DFT results

At the one-shot HSE06 on r2SCAN+rVV10 orbitals and geometries level, a free-standing HfO₂ slab (parent phase: polar orthorhombic Pca21, orientation: (011), cation layers: 8) (polar along c, each face carrying 5 H₂O per 37 Å² surface cell) (remark: the same calculation in r2SCAN+rVV10 missed its lab check; includes the effect of the field from its faces' net charge; rough, as the bare film leaves this phase) shows an adsorption energy per H₂O relative to the bare film (negative if favorable) of -0.803 eV.

According to LDA on r2SCAN+rVV10 geometries, a free-standing Hf₀.₅Zr₀.₅O₂ slab (parent phase: polar orthorhombic Pca21, orientation: (011), cation layers: 8) (3 HF adsorbed for every 37 Å² of each face, alternately stacked Hf and Zr planes, polar direction parallel to c) (remark: not checked against measurements; includes the effect of the field from its faces' net charge; rough, as the bare film leaves this phase) has an adsorption energy per HF relative to the bare film (negative if favorable) of -1.917 eV.

According to r2SCAN on r2SCAN+rVV10 geometries, a free-standing ZrO₂ slab (parent phase: polar orthorhombic Pca21, orientation: (001), cation layers: 6) (polar axis ∥ c, NH₃ coverage of 1 per 27 Å² cell on each face, face signs from as-cut P) (remark: not checked against measurements; the film left that phase as it relaxed, and what it became depends on the search; rough, as the bare film leaves this phase) has an adsorption energy per NH₃ relative to the bare film (negative if favorable) of -1.175 eV.